Simulation summary

Task: estimate the HSE06 result for spinel CdAl2O4.
Answer: computed VBM–CBM gap 4.48 eV